{"compound": "O vacancy in the vicinity of the a-Al₂O₃/a-ZrO₂ interface", "system": "3.1 Å from interface 2 in a-Al₂O₃, coordinated by 3 Al, EF at the a-ZrO₂ VBM, chemical potential referenced to O₂ molecules", "method": "DFT-r2SCAN", "remark": "one site in one model; the defect moves or rebonds away from this site; not converged with the cell's size; a lower structure may be missing; not checked against measurements", "ΔHf (q = +2) [eV]": -0.67}
{"compound": "atomic H adsorbed on hydroxylated monoclinic HfO2(-111), with 2.3 terminal OH and 2.3 bridging OH per nm²", "system": "0.76/nm² coverage", "method": "r2SCAN+rVV10", "remark": "not checked against measurements; a bond of the surface opens", "Ead (negative values indicate attraction to the surface) [eV]": -0.80, "ΔE_ads relative to ½ H₂(g) [eV]": 1.54}
{"compound": "NbAs", "space_group": "I4₁md", "system": "glide by [1-10] on the (112) slip plane, interlayer distance across the slip plane: 1.89 Å", "method": "LDA on r2SCAN geometries", "remark": "not checked against measurements", "unstable stacking fault energy γ_usf with relaxation only normal to the slip plane [mJ/m²]": 2518}
{"compound": "gaseous [CdH2]2", "method": "PBE0-D3(BJ)", "minimum Cd-H distance from the central atom to a ligand [Å]": 1.672, "r_max(Cd–H), central atom to ligand [Å]": 1.740, "q(Cd) of the central atom, IAO [e]": 1.05, "QTAIM charge on the central Cd [e]": 0.67, "separation of the two central atoms [Å]": 3.009}
{"compound": "ordered Sc₀.₁₂₅Al₀.₈₇₅N", "space_group": "Cm", "system": "As replacing Al, chemically ordered alloy, 2a site, 4 N neighbors, mean bond length 1.91 Å", "method": "DD-RSH-CAM", "remark": "a further charge may be stable", "most positive stable charge state [e]": 2}
{"compound": "gas-phase reaction Ga(SiMe3)Cl2 → GaCl2 + SiMe3", "method": "a collision-limit estimate on CCSD(T)//PBE0-D3(BJ)", "remark": "not checked against measurements", "log10 k∞ (s⁻¹), upper bound, 200 °C": -16.0, "log10 k∞ (s⁻¹), upper bound, 300 °C": -10.0, "log10 k∞ (s⁻¹), upper bound, 400 °C": -5.8}
{"compound": "substitutional S on Al sites at the Σ3 (112)[1-10] STGB in CsCl-structured RuAl", "system": "1.15 solute atoms/nm²", "method": "r2SCAN + Landauer transport", "remark": "this method missed its lab check on pure metals' clean boundaries; may not be converged", "change in specific resistance relative to the clean grain boundary [fΩ m²]": 0.026, "specific resistance [fΩ m²]": 0.681, "average electron reflection coefficient [%]": 48.1, "areal Landauer conductance [×10¹⁵ S/m²]": 0.7061}
{"compound": "gas-phase ligand exchange Cu(dmap)2 + Si2H6 → CuH(dmap) + CH3N(CH3)CH2CH(CH3)OSiH2SiH3", "system": "dmap: 1-dimethylamino-2-propoxide", "method": "transition-state theory with Eckart tunneling on PW6B95-D3(BJ)//ωB97X-D3(BJ)", "remark": "not checked against measurements", "log₁₀ of the rate coefficient in cm³ molecule⁻¹ s⁻¹ at 100 °C in the high-pressure limit": -17.2, "log₁₀ of the rate coefficient in cm³ molecule⁻¹ s⁻¹ at 200 °C in the high-pressure limit": -16.8, "log₁₀ of the rate coefficient in cm³ molecule⁻¹ s⁻¹ at 300 °C in the high-pressure limit": -16.5, "log₁₀ of the rate coefficient in cm³ molecule⁻¹ s⁻¹ at 400 °C in the high-pressure limit": -16.2}
{"compound": "aqueous cleavage of the In-O bond of In(OH)2(H2O)-OZn(OH)(H2O)2 (a cluster model of an oxide of In, Ga, Zn or Sn, such as IGZO or ITO) by HF", "system": "1 M etchant, 3 more waters treated explicitly, bond from the metal to the incoming group forms first", "method": "LC-ωPBE-D3(BJ)/SMD//B3LYP-D4", "remark": "this method missed its lab check; the change with temperature is unreliable; the metal has fewer neighbors than in many solids, so may react far more easily than its film; the metal may hold too few waters; ωB97M-V's barriers on metals are below measured ones; forms with a further bridge, which can be much lower, were left out", "log10 of the Eyring rate constant per bond (s⁻¹) at 80 °C and 1 M etchant": 7.3}
{"compound": "the aqueous equilibrium [In(H2O)6]³⁺ + NCS⁻ ⇌ [In(NCS)(H2O)5]²⁺ + H2O", "system": "ligand, in any protonation state: thiocyanate", "method": "PBE0-D3(BJ)/SMD//B3LYP-D4 with 12 explicit outer waters", "remark": "the same calculation in ωB97M-V/SMD missed its lab check; the method's mean absolute error on like measurements is 2.2 log units", "log10 K_assoc at T = 25 °C": 3.7}
{"compound": "Ag2 cluster adsorbed on monolayer MoS₂", "system": "lowest-lying isomer found, unreacted with the support", "method": "HSE06+D3(BJ)//r2SCAN+rVV10", "remark": "the same calculation in r2SCAN+rVV10 missed its lab check", "energy gain per atom on clustering of isolated adatoms (positive if clustering is favorable) [eV]": 0.49, "E_detach (one atom to an isolated adatom) [eV]": 0.98, "Eb/n relative to isolated gas-phase atoms (positive = bound) [eV]": 1.34}
{"compound": "NiAl(110) (clean surface)", "system": "O atom (in CO; bonded to C) of reacted Mo(CO)6 (split into C5MoO5 (on Al and Ni) and CO (on Ni)), adsorption density 1.08 nm⁻²", "method": "RPBE ΔSCF on r2SCAN+rVV10 geometries", "remark": "not checked against measurements; other products may be lower", "O 1s binding energy plus the adsorbate-free surface's work function, minus the 1s binding energy of O bonded to C in gaseous hexacarbonylmolybdenum [eV]": -2.66}
{"compound": "(2×1)-reconstructed Si(100) surface with each dimer atom capped by one H", "system": "N atom (in C12H30HfN3; bonded to 2 C and Hf; one of 3 alike) of the adsorbed product of the step Si-H* + Hf(NEt2)4 → Si-Hf(NEt2)3* + HNEt2, adsorption density 0.85 nm⁻²", "method": "r2SCAN+rVV10", "remark": "the product may have lower forms", "N-C bond distance [Å]": 1.45, "N-Hf bond distance [Å]": 2.01, "perpendicular height above the outermost heavy atom of the adsorbate-free substrate [Å]": 3.9}
{"compound": "ordered In₀.₇₅Al₀.₂₅As", "space_group": "P-43m", "system": "B in an interstitial position, ordered phase of the alloy", "method": "DD-RSH-CAM", "remark": "a charge may not be stable; a lower state may be missing; this method missed its lab check", "most positive stable charge state [e]": 3}
{"compound": "CH adsorbed on silicon-terminated CoSi₂(111) after deposition of 16.1 at./nm² of silicon", "system": "simulation cell of 1.12 nm² in the surface plane", "method": "optB88-vdW//rev-vdW-DF2", "remark": "the same calculation in rev-vdW-DF2 missed its lab check on clean surfaces", "formation energy relative to CH₄(g) and H₂(g) [eV]": 2.42, "change in adsorption energy relative to the clean surface (positive = weaker binding) [eV]": 0.47}
{"compound": "OH-terminated amorphous TiO₂ (4.1 OH nm⁻²)", "system": "reaction pyridine → C5H5N(H)* (in which the surface's O-H bond parts, with what it took from the surface in brackets), 10 Pa gas pressure, 1.46 nm² cell", "method": "transition-state theory on r2SCAN+rVV10", "remark": "this method missed its lab check on sticking probabilities; no saddle was found; one patch of a glass that a learned potential made", "log10 of the site-normalised forward rate (s⁻¹) at 250 °C, reverse step neglected": 4.4}